{"formula": "an isolated pair of neutral He and Ag atoms", "case": "lowest electronic state found, relative to the separate atoms", "xc": "scalar-relativistic r²SCAN", "remark": "not checked against measurements", "interaction energy ΔE_int at 0.07 Å [eV]": 10980.4, "interaction energy ΔE_int at 0.1 Å [eV]": 6374.7, "interaction energy ΔE_int at 0.125 Å [eV]": 4396.2, "interaction energy ΔE_int at 0.15 Å [eV]": 3189.1, "interaction energy ΔE_int at 0.2 Å [eV]": 1881.1, "interaction energy ΔE_int at 0.25 Å [eV]": 1222.9}
{"formula": "Cr + Se system (two neutral atoms in free space)", "case": "pair energy minus the sum of the isolated-atom energies, lowest state found", "xc": "scalar-relativistic PBE0", "remark": "not checked against measurements", "interaction energy ΔE_int at 0.25 Å [eV]": 8636.8, "interaction energy ΔE_int at 0.3 Å [eV]": 5635.4, "interaction energy ΔE_int at 0.35 Å [eV]": 3897.4, "interaction energy ΔE_int at 0.4 Å [eV]": 2658.7, "interaction energy ΔE_int at 0.45 Å [eV]": 1849.5, "interaction energy ΔE_int at 0.5 Å [eV]": 1327.2}
{"formula": "an isolated pair of neutral Ar atoms", "case": "lowest electronic state found, relative to the separate atoms", "xc": "scalar-relativistic CCSD(T)", "remark": "the same calculation in r2SCAN missed its lab check on noble gases' repulsion below 80 eV", "interaction energy ΔE_int at 0.15 Å [eV]": 11301.9, "interaction energy ΔE_int at 0.2 Å [eV]": 6497.1, "interaction energy ΔE_int at 0.25 Å [eV]": 4149.0, "interaction energy ΔE_int at 0.35 Å [eV]": 1978.5, "interaction energy ΔE_int at 0.4 Å [eV]": 1406.4, "interaction energy ΔE_int at 0.45 Å [eV]": 1033.6}
{"formula": "Sc + W system (two neutral atoms in free space)", "case": "pair energy minus the sum of the isolated-atom energies, lowest state found", "xc": "scalar-relativistic CCSD(T)", "remark": "not checked against measurements", "interaction energy ΔE_int at 0.4 Å [eV]": 4009.8, "interaction energy ΔE_int at 0.45 Å [eV]": 2798.7, "interaction energy ΔE_int at 0.5 Å [eV]": 2003.5, "interaction energy ΔE_int at 0.6 Å [eV]": 1098.1, "interaction energy ΔE_int at 0.7 Å [eV]": 631.7, "interaction energy ΔE_int at 0.8 Å [eV]": 368.5}
{"formula": "Be + Ta system (two neutral atoms in free space)", "case": "pair energy minus the sum of the isolated-atom energies, lowest state found", "xc": "scalar-relativistic Hartree-Fock", "remark": "not checked against measurements; lacks spin-orbit coupling, which matters here", "interaction energy ΔE_int at 2.2 Å [eV]": -0.180}
{"formula": "an isolated pair of neutral K and V atoms", "case": "lowest electronic state found, relative to the separate atoms", "xc": "scalar-relativistic ωB97M-V", "remark": "not checked against measurements", "interaction energy ΔE_int at 0.5 Å [eV]": 895.4, "interaction energy ΔE_int at 0.6 Å [eV]": 529.5, "interaction energy ΔE_int at 0.7 Å [eV]": 315.0, "interaction energy ΔE_int at 0.8 Å [eV]": 187.4, "interaction energy ΔE_int at 0.9 Å [eV]": 118.4, "interaction energy ΔE_int at 1 Å [eV]": 79.52}
{"formula": "H + Ni system (two neutral atoms in free space)", "case": "pair energy minus the sum of the isolated-atom energies, lowest state found", "xc": "scalar-relativistic Hartree-Fock", "remark": "not checked against measurements", "interaction energy ΔE_int at 0.25 Å [eV]": 398.2, "interaction energy ΔE_int at 0.3 Å [eV]": 257.0, "interaction energy ΔE_int at 0.35 Å [eV]": 170.9, "interaction energy ΔE_int at 0.4 Å [eV]": 116.9, "interaction energy ΔE_int at 0.45 Å [eV]": 82.03, "interaction energy ΔE_int at 0.5 Å [eV]": 58.97}
{"formula": "an isolated pair of neutral Hf and Au atoms", "case": "lowest electronic state found, relative to the separate atoms", "xc": "scalar-relativistic r²SCAN", "remark": "not checked against measurements", "interaction energy ΔE_int at 0.45 Å [eV]": 7521.2, "interaction energy ΔE_int at 0.5 Å [eV]": 5292.0, "interaction energy ΔE_int at 0.6 Å [eV]": 2677.0, "interaction energy ΔE_int at 0.7 Å [eV]": 1462.9, "interaction energy ΔE_int at 0.8 Å [eV]": 835.5, "interaction energy ΔE_int at 0.9 Å [eV]": 491.5}
{"formula": "Ga + Ir system (two neutral atoms in free space)", "case": "pair energy minus the sum of the isolated-atom energies, lowest state found", "xc": "scalar-relativistic ωB97M-V", "remark": "not checked against measurements; lacks spin-orbit coupling, which matters here", "interaction energy ΔE_int at 1.6 Å [eV]": 8.509, "interaction energy ΔE_int at 1.8 Å [eV]": 0.964, "interaction energy ΔE_int at 2 Å [eV]": -1.896, "interaction energy ΔE_int at 2.2 Å [eV]": -2.645}
{"formula": "K + Cr system (two neutral atoms in free space)", "case": "pair energy minus the sum of the isolated-atom energies, lowest state found", "xc": "scalar-relativistic LDA", "remark": "not checked against measurements", "interaction energy ΔE_int at 1.1 Å [eV]": 47.54, "interaction energy ΔE_int at 1.2 Å [eV]": 31.40, "interaction energy ΔE_int at 1.3 Å [eV]": 20.74, "interaction energy ΔE_int at 1.4 Å [eV]": 13.68, "interaction energy ΔE_int at 1.5 Å [eV]": 9.084, "interaction energy ΔE_int at 1.6 Å [eV]": 5.992}
{"formula": "an isolated pair of neutral Na and Y atoms", "case": "lowest electronic state found, relative to the separate atoms", "xc": "scalar-relativistic Hartree-Fock", "remark": "not checked against measurements", "interaction energy ΔE_int at 1.8 Å [eV]": 6.070, "interaction energy ΔE_int at 2 Å [eV]": 3.479, "interaction energy ΔE_int at 2.2 Å [eV]": 2.080, "interaction energy ΔE_int at 2.4 Å [eV]": 1.262, "interaction energy ΔE_int at 2.6 Å [eV]": 0.775, "interaction energy ΔE_int at 2.8 Å [eV]": 0.509}
{"formula": "Ar + Ag system (two neutral atoms in free space)", "case": "pair energy minus the sum of the isolated-atom energies, lowest state found", "xc": "scalar-relativistic ωB97M-V", "remark": "not checked against measurements", "interaction energy ΔE_int at 0.6 Å [eV]": 888.9, "interaction energy ΔE_int at 0.7 Å [eV]": 531.4, "interaction energy ΔE_int at 0.8 Å [eV]": 315.0, "interaction energy ΔE_int at 0.9 Å [eV]": 192.6, "interaction energy ΔE_int at 1 Å [eV]": 122.5, "interaction energy ΔE_int at 1.1 Å [eV]": 80.38}